DFT results

crystal	case	theory	remark	result
otherwise H-covered 4H-SiC(000-1) with bilayer steps	reaction SiHCl3(g) → SiCl3* + H* (dissociative adsorption; SiCl3 goes to the C atom and H to the Si atom) at an atom of a step's edge and the lower terrace's nearest (bare Si and bare C), 2.62 nm² cell	r²SCAN+rVV10	-	zero-point correction to the adsorption energy before reaction 0.00 eV; zero-point correction to the reaction energy (from the separated reactants to the product) 0.04 eV
bare Si(001) slab with 2×1 surface periodicity	reaction In(CH3)3(g) → In(CH3)2* + CH3* (dissociative adsorption; the two halves go to the two atoms of one dimer) at whichever two nearby dimer atoms give the lowest path (bare Si and bare Si), 2.36 nm² cell	r²SCAN+rVV10	-	zero-point correction to the adsorption energy before reaction 0.02 eV; zero-point correction to the reaction energy (from the separated reactants to the product) 0.09 eV
(001) CuCl2 surface	ligand transfer Cl* + H(Me2amd) → Me2amd* + HCl (Me2amd = N,N'-dimethylacetamidinate), which hands Me2amd to a top Cu atom (originally bonded to 4 Cl), 1.67 nm² cell	r²SCAN+rVV10	a lower magnetic state may exist; its electronic state is in doubt	zero-point correction to the adsorption energy before reaction -0.02 eV
clean germanium (100) surface with buckled dimers in a p(2×2) arrangement	etch step SF4(g) → F (on 1 Ge) + SF3 (on 1 Ge) (SF4 breaking its S-F bond), 1.28 nm² cell	r²SCAN+rVV10	-	zero-point correction to the adsorption energy before reaction 0 eV; zero-point correction to the reaction energy (from the separated reactants to the product) -0.01 eV
(0001) surface of β-Si3N4 terminated by NH2 (6.0 nm⁻²) and NH (6.0 nm⁻²)	etch step (*N)2TiF2 + HF(g) → (*N)TiF3 + *NH (HF breaking the Ti-N back bond; once the site has reacted with 1 HF; Ti in place of the reacting Si atom; the site also has a dative bond to *NH2), 1.50 nm² cell	r²SCAN+rVV10	a lower adsorbed state, with the proton already passed, may exist	zero-point correction to the adsorption energy before reaction 0.07 eV
hydroxylated m-ZrO2(-111), OH_br density = 4.5 nm⁻² (br = bridging)	reaction (O)2Zr(NMe2)2* + H2O → (O)2Zr(NMe2)(OH)* + HNMe2 (co-reactant's ligand exchange; following O-H* + Zr(NMe2)4 → O-Zr(NMe2)3* + HNMe2 and then O-H* + O-Zr(NMe2)3* → (O)2Zr(NMe2)2* + HNMe2; the grafted Zr is bonded to four O of the surface), 1.33 nm² cell	r²SCAN+rVV10	-	zero-point correction to the adsorption energy before reaction 0.08 eV; zero-point correction to the reaction energy (from the separated reactants to the separated products) 0.13 eV
bare monoclinic HfO2(-111)	etch step *HfF + HF(g) → *HfF-F + H (on 1 O) (HF splitting its H-F bond; once the site has reacted with 1 HF), 1.31 nm² cell	r²SCAN+rVV10	-	zero-point correction to the adsorption energy before reaction 0.06 eV; zero-point correction to the reaction energy (from the separated reactants to the product) 0.12 eV
(100)-oriented MgO with a clean surface	ligand transfer O* + CCl4 → O-CCl3* + Cl*, which hands Cl to a top Mg atom (originally bonded to 5 O), 1.41 nm² cell	r²SCAN+rVV10	-	zero-point correction to the adsorption energy before reaction 0.01 eV
adsorbate-free Ag(111)	etch step NF3(g) → F (on 3 Ag) + NF2 (near the surface, with no covalent bond to it) (NF3 breaking its N-F bond), 1.15 nm² cell	r²SCAN+rVV10	-	zero-point correction to the adsorption energy before reaction 0.01 eV
Si0.5Ge0.5(100)-(2×1), with one F on each dimer atom	etch step (*Ge)2GeF2 + F2(g) → (*Ge)GeF3 + *GeF (F2 breaking the Ge-Ge back bond; once the site has reacted with 1 F2), 1.22 nm² cell	r²SCAN+rVV10	one random arrangement of the alloy	zero-point correction to the adsorption energy before reaction 0.03 eV; zero-point correction to the reaction energy (from the separated reactants to the product) 0.05 eV
AlN(10-10) fully covered by NH2 on the top Al sites and H on the top N sites, one per site	reaction N-H* + HfCl4 → N-HfCl3* + HCl (first ligand exchange), 0.93 nm² cell	r²SCAN+rVV10	-	zero-point correction to the adsorption energy before reaction 0.06 eV
fluorinated β-Ga2O3 (010) surface with an F coverage of 11.6 nm⁻²	ligand transfer F* + AlCl(CH3)2 → CH3* + AlFCl(CH3), which hands CH3 to a top Ga atom (originally bonded to 3 F and 2 O), 1.37 nm² cell	r²SCAN+rVV10	the surface is metastable, as it has a lower form	zero-point correction to the adsorption energy before reaction 0 eV; zero-point correction to the reaction energy (from the separated reactants to the separated products) 0.06 eV
bare amorphous InGaZnO4 surface	etch step *Zn + *OH + HF(g) → *Zn-F + H2O(g) (HF turning OH into H2O, with its F going to Zn; once the site has reacted with 1 HF), 1.16 nm² cell	r²SCAN+rVV10	one patch of a glass that a learned potential made	zero-point correction to the adsorption energy before reaction 0.07 eV
GaN(10-10) clean surface	reaction B(C2H5)3(g) → B(C2H5)2* + C2H5* (dissociative adsorption; B(C2H5)2 goes to the N atom and C2H5 to the Ga atom) at two bonded surface atoms (bare Ga and bare N), 1.32 nm² cell	r²SCAN+rVV10	-	zero-point correction to the adsorption energy before reaction -0.03 eV; zero-point correction to the reaction energy (from the separated reactants to the product) 0.01 eV
clean (111) surface of Pt	reaction RuO4 → RuO3* + O* (dissociative adsorption), 1.07 nm² cell	r²SCAN+rVV10	a structure isn't fully relaxed; its electronic state is in doubt	zero-point correction to the adsorption energy before reaction -0.01 eV
H-covered silicon (001) surface with 2×1 periodicity, apart from the reaction site, containing one subsurface Sb atom just under the reaction site	reaction B2H6(g) → BH3* + BH3(g) (dissociative adsorption) at the two atoms of one dimer (bare Si and bare Si), 2.36 nm² cell	r²SCAN+rVV10	-	zero-point correction to the adsorption energy before reaction 0.02 eV; zero-point correction to the reaction energy (from the separated reactants to the separated products) -0.19 eV
fluorinated bixbyite In2O3(111), with 3.4 bridging F per nm²	etch step *InF2 + HF(g) → *InF2-F + H (on 1 O) (HF splitting its H-F bond), 1.78 nm² cell	r²SCAN+rVV10	-	zero-point correction to the adsorption energy before reaction 0.05 eV; zero-point correction to the reaction energy (from the separated reactants to the product) 0.11 eV
adsorbate-free Ir(111)	etch step O3(g) → O (on 1 Ir) + O2 (on 2 Ir) (O3 breaking its O-O bond), 1.02 nm² cell	r²SCAN+rVV10	-	zero-point correction to the adsorption energy before reaction 0.04 eV
amorphous SiO2 slab terminated with OH at an areal density of 4.1 nm⁻²	etch step (*O)3Si(OH) + HCOOH(g) → (*O)2Si(OCHO)(OH) + *OH (HCOOH breaking the Si-O back bond), at the Si that starts bonded to O at 1.59, O at 1.62, O at 1.64 and O at 1.65 Å, whose 1.62 Å bond breaks, 1.45 nm² cell	r²SCAN+rVV10	one patch of a glass that a learned potential made; one site of one small amorphous model; the surface is metastable, as it has a lower form	zero-point correction to the adsorption energy before reaction 0.05 eV; zero-point correction to the reaction energy (from the separated reactants to the product) 0.01 eV
clean InN(0001)-2×2 with In adatoms	reaction SiH4(g) → SiH3* + H* (dissociative adsorption; SiH3 goes to the In adatom and H to the In rest atom) at an adatom and the nearest rest atom (bare In and bare In), 1.30 nm² cell	r²SCAN+rVV10	-	zero-point correction to the adsorption energy before reaction 0.02 eV
bare α-Al2O3(0001)	reaction MoCl5 → MoCl4* + Cl* (dissociative adsorption), 1.37 nm² cell	r²SCAN+rVV10	-	zero-point correction to the adsorption energy before reaction 0.01 eV
Si2N2O (amorphous, surface groups per nm²: 1.7 NH2, 3.4 OH, 3.4 NH)	etch step (*N)(*O)2SiF + HF(g) → (*O)2SiF2 + *NH (HF breaking the Si-N back bond, with a neighbouring group of the surface as the proton's relay), at the Si that starts bonded to F at 1.59, O at 1.62, O at 1.62 and N at 1.70 Å, whose 1.70 Å bond breaks, 1.18 nm² cell	r²SCAN+rVV10	one patch of a glass that a learned potential made; one site of one small amorphous model; the surface is metastable, as it has a lower form	zero-point correction to the adsorption energy before reaction 0.09 eV
(10-14) NiCl2 surface	ligand transfer Cl* + HI → I* + HCl, which hands I to a top Ni atom (originally bonded to 5 Cl), 1.44 nm² cell	r²SCAN+rVV10	-	zero-point correction to the adsorption energy before reaction 0.03 eV; zero-point correction to the reaction energy (from the separated reactants to the separated products) 0.02 eV
rutile SnO2(110) fluorinated to a coverage of 9.3 F atoms/nm²	ligand transfer F* + AlCl(CH3)2 → CH3* + AlFCl(CH3), which hands CH3 to a top Sn atom (originally bonded to 5 O and 1 F), 1.29 nm² cell	r²SCAN+rVV10	its electronic state is in doubt; sensitive to the slab's thickness	zero-point correction to the adsorption energy before reaction -0.03 eV